Sn3Hg3S2Te4 [Pm] | DFT (PBEsol) | ρ: 7.803 g cm⁻³ | mean distance to the closest neighbouring atom: 2.789 angstrom | lattice parameter a: 7.443 angstrom | unit-cell parameter b: 4.196 angstrom | c: 10.45 angstrom | β (conventional cell): 92.08 deg
HfZr2SnTe8 [P2/m] | TM (remark: doubtful: it includes the strain energy of another functional's geometry) | enthalpy of formation: -0.71 eV atom⁻¹